At the r2SCAN+rVV10 level, SnMo2O7 (tin molybdenum oxide) in No. 14 shows an enthalpy of formation of -2.06 eV atom⁻¹.